DFT results

## LiRhIn4 (No. 140)
r2SCAN+rVV10 results
elongation of the Wulff shape: 1
equilibrium morphology flatness: 1.09
Wulff area ratio A_{hkl}/A_total for the dominant form: 32 %
surface energy weighted by Wulff facet area fractions: 0.90 J m-2
formation energy at a particle size of 5 nm: -0.197 eV per atom
equilibrium crystal shape (ECS) sphericity Ψ: 0.97

## ordered GaSb0.5P0.5 (No. 122)
r2SCAN+rVV10 results
elongation of the Wulff shape: 1.04
equilibrium morphology flatness: 1
Wulff area ratio A_{hkl}/A_total for the dominant form: 54 %
surface energy weighted by Wulff facet area fractions: 0.84 J m-2
formation energy at a particle size of 5 nm: -0.166 eV per atom
equilibrium crystal shape (ECS) sphericity Ψ: 0.939

## LaMn2Si2 (No. 139)
r2SCAN results
elongation of the Wulff shape: 1
equilibrium morphology flatness: 1.28
Wulff area ratio A_{hkl}/A_total for the dominant form: 58 %
surface energy weighted by Wulff facet area fractions: 1.245 J m-2
formation energy at a particle size of 5 nm: -0.443 eV per atom
equilibrium crystal shape (ECS) sphericity Ψ: 0.91

## Cr2VO6 (No. 136)
r2SCAN results
elongation of the Wulff shape: 1.55
equilibrium morphology flatness: 1
Wulff area ratio A_{hkl}/A_total for the dominant form: 53 %
surface energy weighted by Wulff facet area fractions: 0.97 J m-2
formation energy at a particle size of 5 nm: -2.284 eV per atom
equilibrium crystal shape (ECS) sphericity Ψ: 0.91

## beta-Nb2N (No. 162)
r2SCAN results
elongation of the Wulff shape: 1.08
equilibrium morphology flatness: 1
Wulff area ratio A_{hkl}/A_total for the dominant form: 47 %
surface energy weighted by Wulff facet area fractions: 2.59 J m-2
formation energy at a particle size of 5 nm: -0.777 eV per atom
equilibrium crystal shape (ECS) sphericity Ψ: 0.95

## K2BaBi3O9 (No. 164)
r2SCAN results
remark: with most of the surface rearranged
elongation of the Wulff shape: 1
equilibrium morphology flatness: 1.04
Wulff area ratio A_{hkl}/A_total for the dominant form: 70 %
surface energy weighted by Wulff facet area fractions: 0.80 J m-2
formation energy at a particle size of 5 nm: -1.429 eV per atom
equilibrium crystal shape (ECS) sphericity Ψ: 0.88

## Pd5Se2 (C2/c)
r2SCAN+rVV10 results
remark: with most of the surface rearranged
elongation of the Wulff shape: 1.04
equilibrium morphology flatness: 1.07
Wulff area ratio A_{hkl}/A_total for the dominant form: 20 %
surface energy weighted by Wulff facet area fractions: 0.994 J m-2
formation energy at a particle size of 5 nm: -0.084 eV per atom
equilibrium crystal shape (ECS) sphericity Ψ: 0.96

## Bi2Sn2Te5 (No. 164)
r2SCAN+rVV10 results
elongation of the Wulff shape: 1
equilibrium morphology flatness: 2.49
Wulff area ratio A_{hkl}/A_total for the dominant form: 54 %
surface energy weighted by Wulff facet area fractions: 0.28 J m-2
formation energy at a particle size of 5 nm: -0.190 eV per atom
equilibrium crystal shape (ECS) sphericity Ψ: 0.796